Y<sub>2</sub>LuScO<sub>6</sub>(010) surface (P2<sub>1</sub>/c), film thickness 10.9 Å | hybrid DFT (HSE06) | ionization potential (IP): 6.38 eV
CoTeMoO6 (P21212), sheet, 2 layers | HISS (remark: not the ground state) | ionization potential (IP): 8.82 eV
SrBeSbH(11-20) surface (P3m1), film thickness 8.4 Å | HISS+SOC | ionization potential (IP): 4.74 eV
MgZn<sub>2</sub>SSe<sub>2</sub>(100) surface (I-4m2), film thickness 6.0 Å | DFT (r2SCAN) | ionization potential (IP): 6.04 eV
YNbN<sub>2</sub>O(010) surface (Pmc2<sub>1</sub>), film thickness 12.3 Å | HISS | ionization potential (IP): 6.18 eV
CsUAgSe3 (Cmcm), (110) surface, 4.0 Å film | DFT (r2SCAN) | ionization potential (IP): 4.31 eV
SrGeF, thin film exposing the (11-20) face, thickness ≈ 8 Å, indices referred to the ordered cell, Si substituted for the outermost Ge | HSEsol | ionization potential (IP): 3.48 eV
CuBiS<sub>2</sub>(100) surface (Fdd2), film thickness 7.6 Å | DFT (LDA) | ionization potential (IP): 4.49 eV
Ba<sub>2</sub>SrSn<sub>2</sub>Sb<sub>4</sub>(010) surface (C2/m), film thickness 5.3 Å | hybrid DFT (HSE06) (remark: doubtful: this k-mesh is coarse for a metal) | ionization potential (IP): 3.50 eV
BiSbTe<sub>3</sub>, two-dimensional crystal | DFT (PBEsol) | ionization potential (IP): 5.14 eV
GaAlSb<sub>2</sub>(110) surface (I-42d), film thickness 4.3 Å | HISS+SOC | ionization potential (IP): 5.58 eV
scheelite-type ScVO4 (I41/a), (101) surface, 13.2 Å film | DFT (r2SCAN) | ionization potential (IP): 6.78 eV
Cu<sub>2</sub>ZnI<sub>4</sub>(101) surface (I-42m), film thickness 5.3 Å | r2SCAN+D3(BJ)-ATM | ionization potential (IP): 5.45 eV
beta-sodium azide(10-10) surface, film thickness 5.3 Å | rev-vdW-DF2 | ionization potential (IP): 4.27 eV
CdGa<sub>4</sub>Bi<sub>4</sub>S(010) surface (R3m), film thickness 8.9 Å | DFT (r2SCAN) | ionization potential (IP): 4.51 eV
CsBiSTe(11-20) surface (R3m), film thickness 8.7 Å | DFT (LDA) | ionization potential (IP): 4.16 eV
Rb<sub>2</sub>PdF<sub>6</sub>(111) surface (Fm-3m), film thickness 4.9 Å | BEEF-vdW | ionization potential (IP): 7.15 eV
GeSiC(110) surface (I4<sub>1</sub>md), film thickness 7.1 Å | rev-vdW-DF2 | ionization potential (IP): 5.26 eV
Mg<sub>2</sub>BN<sub>2</sub>Br(001) surface (C2/c), film thickness 12.2 Å | LAK | ionization potential (IP): 6.09 eV
Li<sub>2</sub>CaBr<sub>4</sub>(110) surface (C2/m), film thickness 16.2 Å | hybrid DFT (HSE06) | ionization potential (IP): 7.82 eV
silicon monoselenide (SiSe) (Cmc2<sub>1</sub>), two-dimensional crystal, 2 layers thick | MVS | ionization potential (IP): 5.13 eV
Ag<sub>2</sub>SnSTe<sub>2</sub>(100) surface (Cmc2<sub>1</sub>), film thickness 13.2 Å | DFT (PBEsol) | ionization potential (IP): 4.85 eV
Ga<sub>4</sub>Se<sub>3</sub>S (Cm), two-dimensional crystal, 2 layers thick | r2SCAN+D3(BJ) (remark: doubtful) | ionization potential (IP): 5.88 eV
BaOsF<sub>6</sub>(11-20) surface (R-3), film thickness 3.7 Å | r2SCAN+D3(BJ)-ATM | ionization potential (IP): 5.33 eV